formula & space group & case & functional & remark & electron effective mass m* [mₑ] \\
\hline
orthorhombic Ti2SnSiO8 & Pmmm & - & GGA-PBEsol & - & 0.78 \\
monoclinic magnesium cadmium zinc oxide (Mg2CdZnO4) & Pm & biaxially strained by +0.8% in the (001) plane & AM05 & - & 0.24 \\
tetragonal strontium titanium tin oxide (Sr2TiSnO6) & I4/m & - & GGA-PBEsol & - & 0.63 \\
tetragonal barium lead titanium oxide (BaPbTi2O6) & P4/mmm & - & r²SCAN & doubtful & 0.69 \\